Calculated properties

MACE-MPA-0 (machine-learned potential) predicts that AgPdN₂ (R3̄m, rhombohedral) has a polycrystalline shear modulus in the Voigt-Reuss-Hill approximation of 42.63 GPa, a Young's modulus (Voigt–Reuss–Hill average) of 115.7 GPa, an elastic stiffness constant C11 of 169.4 GPa, an elastic stiffness constant C12 of 81.85 GPa, an elastic stiffness constant C13 of 118.7 GPa and an elastic stiffness constant C33 of 317.8 GPa.

PET-MAD-S 1.6 (machine-learned potential) gives HfNb2VC4 (P4/mmm) a polycrystalline shear modulus in the Voigt-Reuss-Hill approximation of 172.5 GPa, a Young's modulus (Voigt–Reuss–Hill average) of 424.0 GPa, an elastic stiffness constant C11 of 580.7 GPa, an elastic stiffness constant C12 of 97.32 GPa, an elastic stiffness constant C13 of 98.27 GPa and an elastic stiffness constant C33 of 598.1 GPa.

PET-MAD-S 1.6 (machine-learned potential) predicts that YAcRb₂Te₃S (Pm, monoclinic) has a polycrystalline shear modulus in the Voigt-Reuss-Hill approximation of 18.18 GPa, a Young's modulus (Voigt–Reuss–Hill average) of 44.82 GPa, a highest zone-center phonon frequency of the computed cell of 200.4 1/cm, an energy of mixing ΔE_mix (reference states: Rb₂AcYTe₄ and Rb₂AcYS₄, both in space group P2/m) of 36.46 meV/atom, a Poisson's ratio from the Hill-averaged bulk and shear moduli of 0.232 and a polycrystalline longitudinal sound velocity of 3.242 km/s.

r2SCAN+rVV10 gives SnW2Se6 (C2/m) a polycrystalline shear modulus in the Voigt-Reuss-Hill approximation of 24.40 GPa, a Young's modulus (Voigt–Reuss–Hill average) of 60.56 GPa and a Poisson's ratio from the Hill-averaged bulk and shear moduli of 0.241.

PET-MAD-S 1.6+D3(BJ) (machine-learned potential) predicts that BiInK₂I₆ (R3̄, rhombohedral) has a polycrystalline shear modulus in the Voigt-Reuss-Hill approximation of 4.78 GPa, a Young's modulus (Voigt–Reuss–Hill average) of 12.88 GPa, an elastic stiffness constant C11 of 20.95 GPa, an elastic stiffness constant C12 of 11.84 GPa, an elastic stiffness constant C13 of 11.28 GPa and an elastic stiffness constant C33 of 17.12 GPa.

PET-OMAD-S (machine-learned potential) predicts that InYP₂O₈ (I4̄m2, tetragonal) has a polycrystalline shear modulus in the Voigt-Reuss-Hill approximation of 63.80 GPa, a Young's modulus (Voigt–Reuss–Hill average) of 166.3 GPa, a highest zone-center phonon frequency of the computed cell of 1042 1/cm, an energy of mixing ΔE_mix (reference states: YPO₄ and InPO₄, both in space group I41/amd) of 9.089 meV/atom, a Poisson's ratio from the Hill-averaged bulk and shear moduli of 0.303 and a polycrystalline longitudinal sound velocity of 6.908 km/s.

r2SCAN gives SnMn₂Sr₂Ge (Imma, orthorhombic) (remark: not the ground state; doubtful) a polycrystalline shear modulus in the Voigt-Reuss-Hill approximation of 29.79 GPa, a Young's modulus (Voigt–Reuss–Hill average) of 72.50 GPa, a highest zone-center phonon frequency of the computed cell of 189.4 1/cm, a Poisson's ratio from the Hill-averaged bulk and shear moduli of 0.217, a polycrystalline longitudinal sound velocity of 4.089 km/s and a vt (polycrystal) of 2.458 km/s.

GFN1-xTB (tight binding) predicts that TaTi₄C₄ (I4/m, tetragonal) has a polycrystalline shear modulus in the Voigt-Reuss-Hill approximation of 132.9 GPa, a Young's modulus (Voigt–Reuss–Hill average) of 338.2 GPa, an elastic stiffness constant C11 of 464.3 GPa, an elastic stiffness constant C12 of 142.0 GPa, an elastic stiffness constant C13 of 149.2 GPa and an elastic stiffness constant C33 of 421.9 GPa.

SevenNet-l3i5 (machine-learned potential) predicts that HfPd3Au2 (Cmmm) has a polycrystalline shear modulus in the Voigt-Reuss-Hill approximation of 41.62 GPa, a Young's modulus (Voigt–Reuss–Hill average) of 114.1 GPa, a Poisson's ratio from the Hill-averaged bulk and shear moduli of 0.370, a polycrystalline longitudinal sound velocity of 3.727 km/s, a vt (polycrystal) of 1.691 km/s and a θD from elastic constants of 220.9 K.

PET-OMat-S (machine-learned potential) gives BiLiSr (P6̄m2, hexagonal) a polycrystalline shear modulus in the Voigt-Reuss-Hill approximation of 18.49 GPa, a Young's modulus (Voigt–Reuss–Hill average) of 45.24 GPa, an elastic stiffness constant C11 of 63.04 GPa, an elastic stiffness constant C12 of 13.85 GPa, an elastic stiffness constant C13 of 10.54 GPa and an elastic stiffness constant C33 of 51.04 GPa.

PET-OMat-S (machine-learned potential) gives In4P3As (P3m1) a polycrystalline shear modulus in the Voigt-Reuss-Hill approximation of 29.29 GPa, a Young's modulus (Voigt–Reuss–Hill average) of 74.49 GPa, an elastic stiffness constant C11 of 95.68 GPa, an elastic stiffness constant C12 of 38.79 GPa, an elastic stiffness constant C13 of 26.99 GPa and an elastic stiffness constant C33 of 112.4 GPa.

EAM (force field) gives Al₁₀MoW (P312, trigonal) a polycrystalline shear modulus in the Voigt-Reuss-Hill approximation of 20.59 GPa, a Young's modulus (Voigt–Reuss–Hill average) of 56.19 GPa, an elastic stiffness constant C11 of 106.7 GPa, an elastic stiffness constant C12 of 60.77 GPa, an elastic stiffness constant C13 of 45.20 GPa and an elastic stiffness constant C33 of 106.8 GPa.

PBEsol predicts that In4Al2PSb5 (P3m1) has a polycrystalline shear modulus in the Voigt-Reuss-Hill approximation of 22.42 GPa, a Young's modulus (Voigt–Reuss–Hill average) of 58.18 GPa, an elastic stiffness constant C11 of 78.27 GPa, an elastic stiffness constant C12 of 35.44 GPa, an elastic stiffness constant C13 of 26.43 GPa and an elastic stiffness constant C33 of 98.35 GPa.

PET-OMAD-S (machine-learned potential) gives ScB₃N₄ (P4̄3m, cubic) a polycrystalline shear modulus in the Voigt-Reuss-Hill approximation of 131.8 GPa, a Young's modulus (Voigt–Reuss–Hill average) of 339.5 GPa, an elastic stiffness constant C11 of 422.6 GPa, an elastic stiffness constant C12 of 188.0 GPa, an elastic stiffness constant C44 of 142.6 GPa and a Poisson's ratio from the Hill-averaged bulk and shear moduli of 0.287.

PET-OMat-S+D3(BJ) (machine-learned potential) predicts that Al₂CuAgSe₄ (I4̄2m, tetragonal) has a polycrystalline shear modulus in the Voigt-Reuss-Hill approximation of 20.49 GPa, a Young's modulus (Voigt–Reuss–Hill average) of 55.77 GPa, an elastic stiffness constant C11 of 82.74 GPa, an elastic stiffness constant C12 of 60.31 GPa, an elastic stiffness constant C13 of 56.91 GPa and an elastic stiffness constant C33 of 88.32 GPa.

PBEsol gives Sn₂Ag₄S₂TeSe₃ (P1, triclinic) a polycrystalline shear modulus in the Voigt-Reuss-Hill approximation of 13.18 GPa, a Young's modulus (Voigt–Reuss–Hill average) of 36.40 GPa, a highest zone-center phonon frequency of the computed cell of 283.7 1/cm, an energy of mixing ΔE_mix (reference states: Ag₂SnSSe₂ and Ag₂SnSTe₂, both in space group Cmc21) of 2.402 meV/atom, a Poisson's ratio from the Hill-averaged bulk and shear moduli of 0.380 and a polycrystalline longitudinal sound velocity of 3.451 km/s.